PBEsol gives Ag randomly substituted for Mo in Mo [No. 229] (6.0 defects per 100 lattice sites) a typical nearest-neighbour Ag–Ag separation of 3.16 Å, a typical interatomic distance from silver to the closest molybdenum atom of 2.75 Å and a typical nearest-neighbour Mo–Mo separation of 2.66 Å.